[HISS] Hf9Pd11 (I4/m), on the lattice of Hf9Ni11: calculated E_gap = 0.0 eV
[OFR2] Zr3Ti2Si3 (Cmcm, orthorhombic): DOS near EF (about ±0.4 eV) = 0.838 states/eV per atom
[AM05] Sn7Ge5Si2 (Cm, monoclinic): DOS near EF (about ±0.4 eV) = 0.068 states/eV per atom
[r2SCAN+D3(BJ)] C14H14N4Se4 (P-1, triclinic): mean atomic volume = 12 Å3/atom